At the r²SCAN+rVV10 level, NH3 on 1 ML H-capped 4H-SiC(000-1) (one H atop each top C) (coverage 1.02 per nm², intact) shows a shortest non-bonded adsorbate N to surface H distance of 2.57 Å and a largest change in d(N–H) from the free to the adsorbed molecule of 0.001 Å.